Simulation summary

LaY5Al4 [P4/mmm]
functional: r2SCAN
400–700 nm absorption cross section per volume of a sphere in water in the small-particle limit: 14 μm²/μm³
700–1350 nm absorption cross section per volume of a sphere in water in the small-particle limit: 3.8 μm²/μm³

SrNiCuIn [R3m]
functional: r2SCAN
400–700 nm absorption cross section per volume of a sphere in water in the small-particle limit: 30 μm²/μm³
700–1350 nm absorption cross section per volume of a sphere in water in the small-particle limit: 7.4 μm²/μm³